Simulation summary

| Formula | Space group | Case | Functional | Remark | Result |
|---|---|---|---|---|---|
| cluster of 2 Rh atoms on Si(110) terminated by a single H on each top Si atom | - | lowest form found, including any reaction with the surface | HSE06+D3(BJ)//r2SCAN+rVV10 | the same calculation in r2SCAN+rVV10 missed its lab check; it reacts with the surface, and a lower structure may well be missing | energy per atom to break the cluster up completely into isolated adatoms on the surface 0.45 eV; average energy per atom needed to remove all atoms of the cluster from the surface to vacuum as free atoms 4.35 eV |
| amorphous Ga-Zn oxide (Ga:Zn = 1:2) | - | O atom (neighbours Ga at 1.81 Å (which has 4 O), Ga at 1.88 Å (3 O), Zn at 1.93 Å (4 O); 2.65 Å from the defect) at an O vacancy (charge +1; the missing O was bonded to 2 Ga and 2 Zn; nearest metals Ga at 1.7 Å, Zn at 2.4 Å, Zn at 2.7 Å, Ga at 2.9 Å and Zn at 3.3 Å) | LAK on r2SCAN geometries | a learned potential made the glass; it may ionize in a larger cell; this form is never the stable one in HSE06 | Ns↑ − Ns↓ in the atom's PAW sphere 0.008 electrons; α minus β p-electron population in the atom's PAW sphere 0.062 electrons |
| InGaZnO4 | No. 10 | vacancy on the O sublattice next to a substitutional Mg impurity at the Zn site, with its cations ordered, on the O site with 3 In + 1 Zn neighbours at a mean 2.12 Å, net spin 1 μB at charge +1 and 0 μB at charge 0, in a metastable form at charge 0 | DFT-HSE06 | one charge is never the lowest (negative U); the pair isn't bound at some charges | configuration-coordinate difference ΔQ between the q = +1 and q = 0 equilibrium geometries 3.75 amu^½ Å; largest atomic displacement between the +1 and 0 charge states 0.18 Å |
| MeSH adsorbed on amorphous SiO2 with 4.1 OH per nm² | - | coverage 0.69 per nm², intact | r2SCAN+rVV10 | one small patch, and a learned potential made the glass; the surface is metastable, as it has a lower form | Bader charge on the adsorbate (net, positive for electron loss) 0.06 e; adsorption-induced vacuum level shift 0.30 eV |
| outward N diffusion at Ir(111) | - | the most weakly bound atom of an adsorbed layer of 5.2 N atoms/nm² (3 per cell), with the others left on the surface, from its most stable site 2.15 to 4.3 Å deep to that up to 2.15 Å deep | RPBE + harmonic transition-state theory on rescaled rev-vdW-DF2 geometries and vibrations | not checked against measurements | log₁₀ k (T = 200 °C, k in s⁻¹) -7.7; log₁₀ k (T = 300 °C, k in s⁻¹) -4.1; log₁₀ k (T = 400 °C, k in s⁻¹) -1.5 |
| free-standing (110) film of 16 cation layers cut from zinc blende (F-43m) AlN | - | indexed on a 4.4 × 4.4 × 4.4 Å cell, bare | r2SCAN+rVV10 | not checked against measurements | surface formation energy (mean of both faces) 2.75 J/m^2; energy relative to bulk wurtzite (P63mc) 336.3 meV per cation; energy of the crystal that it was cut from relative to the bulk wurtzite (P63mc) phase 47.6 meV per cation; size of the vacuum-level shift from one face to the other 0.00 eV |
| SiH3SiH2SiH2* → SiH2SiH2* + SiH3* step on the Si-terminated PtSi(011) surface, indexed with b < a < c | - | - | RPBE//rev-vdW-DF2 | not checked against measurements | reaction energy at infinite separation of the adsorbed species -1.35 eV |
| polar orthorhombic (Pca21) Hf0.5Zr0.5O2 with Ge on 6.25% of the cation sites | - | clamped to the polar phase's (111) plane at +2% biaxial strain, in its own lowest orientation, one quasi-random Hf15Zr15Ge2O64 cell | r2SCAN+rVV10 | - | effective coordination number around O 3.1; average bond length of O 2.112 Å |
| beta-Si3N4 | No. 176 | substitutional As impurity at the N site, on the N site with 3 Si neighbours at a mean 1.73 Å, net spin 1 μB at charge +1 and 0 μB at charge 0, in a metastable form at charge 0 | HISS | one charge is never the lowest (negative U); such barriers missed their lab check, and real ones can be far lower | classical e⁻ capture barrier (CCD curve crossing, q_initial = +1) 2.45 eV; classical activation energy for hole capture at charge 0, from the CC diagram 1.58 eV; Marcus barrier for valence-band hole capture by the 0 charge state 1.26 eV |
| α-PbO2-type TiO2 with 1 Sn substituted for Ti per 8 formula units | - | stress-free, space group C2 | HSE06 on r2SCAN+rVV10 geometries | not checked against measurements; the α-PbO2-type cell's phonons weren't tested | calculated energy gap 4.08 eV |
| Si27C18O45H54 model of organosilicate glass (SiCOH) with a methyl-to-silicon ratio of 2:3 | - | reaction Si-CH3 + H2S → Si-SH + CH4 of one molecule with one Si-CH3 bond, lowest found in a search over such bonds | PBE0-D3(BJ) on r2SCAN+rVV10 geometries | barely checked against measurements; the glass is a bond-switching model; probably about 0.2 eV too low, to judge by coupled cluster on molecules | barrier height ΔE‡ relative to the infinitely separated molecule and glass 2.04 eV |
| F in place of one Ni atom 0.5 Å below the Ni/Si-terminated NiSi(111) surface | - | axes b < a < c, F relaxes off the site | rev-vdW-DF2 | this method missed its lab check on pure metals; a host atom moved far off its site; metastable, as the impurity lies lower away from the site | ΔE_sub for μ(F) = E(HF gas) − ½ E(H2 gas) and μ(Ni) = E(FM solid Ni) 0.27 eV; segregation energy relative to the equivalent site 4.0 Å below the surface (negative if this site is favored) -2.78 eV |
| the second intermediate in the aqueous cleavage of the Si-O bond of Si(OH)2F-OSiH3 (a cluster model of SiO2) by HF | - | 3 further explicit waters, etchant at 1 mol/L, associative path; at this point: adduct | B3LYP-D4/C-PCM | - | silicon–oxygen separation along the bond to the leaving group 1.866 Å |
| gas-phase reaction Pd(Me-amd)2 → Pd(Me-amd) + Me-amd | - | Me-amd: N,N'-dimethylacetamidinato | a collision-limit estimate on ωB97M-V//PBE0-D3(BJ) | not checked against measurements; unsure, as CCSD(T) disagrees | log10 of an upper bound on the high-pressure rate constant in s⁻¹ at 200 °C -13.5; log10 of an upper bound on the high-pressure rate constant in s⁻¹ at 300 °C -7.3; log10 of an upper bound on the high-pressure rate constant in s⁻¹ at 400 °C -3.0 |
| a-Ga2O3 | - | Ga atom (bonded to 5 O at 1.88 to 2.09 Å), defect-free, quenched sample 3 | r2SCAN with semicore states | such values missed their lab check; a learned potential made the glass; the sign means little, as η is near 1 | nuclear quadrupole coupling constant C_Q of ⁷¹Ga -17.9 MHz |
| wurtzite AlN with In on 16.7% of the cation sites, with the dopants filling adjacent basal planes in turn | - | stress-free, Al40In8N48 cell | DFT (LDA) | the same calculation in r2SCAN+rVV10 missed its lab check | electromechanical coupling coefficient k_t² 5.8 % |